Calculated properties

* Hf3B2 [P4/mbm]: GGA-PBEsol elastic modulus C33 260.3 GPa, elastic modulus C44 126.7 GPa, ν_VRH 0.257, isotropic aggregate VP 4.840 km s⁻¹, vt (polycrystal) 2.769 km s⁻¹, Debye temperature ΘD from the average sound velocity 378.3 K
* Cu2VZrGe4 [P4mm]: GGA-PBEsol elastic modulus C33 208.4 GPa, elastic modulus C44 96.72 GPa, ν_VRH 0.244, isotropic aggregate VP 5.679 km s⁻¹, vt (polycrystal) 3.305 km s⁻¹, Debye temperature ΘD from the average sound velocity 443.7 K
* Ga3In2N4Sb [R3m]: PET-OMat-S (machine-learned potential) (remark: without LO-TO splitting) highest Γ-point phonon frequency 646 cm^-1
* Hf2Pb2C [R-3m]: r²SCAN ΔEf -0.52 eV atom⁻¹
* VWGe4 [C2/m], -0.8% biaxial strain in the (100) plane: vdW-DF2 mean atomic volume 16.7 Å^3/atom
* SiCl3 [R-3], -2.4% (0001) biaxial strain: r2SCAN+rVV10 me* 1.59 m0
* Hg2Ge2PAs3 [Pc]: SevenNet-l3i5 (machine-learned potential) bulk modulus B0 59 GPa
* Ta2FeCu [P4/mmm], on the lattice of Hf2FeCu: MACE-MPA-0 (machine-learned potential) elastic modulus C11 105.5 GPa, elastic modulus C12 90.81 GPa, elastic modulus C13 103.5 GPa, elastic modulus C33 107.4 GPa, elastic modulus C44 32.32 GPa